First-principles data

1. double perovskite Ba2YNbO6 (110) surface, slab thickness = 6.0 Å: r²SCAN VBM depth below vacuum 5.19 eV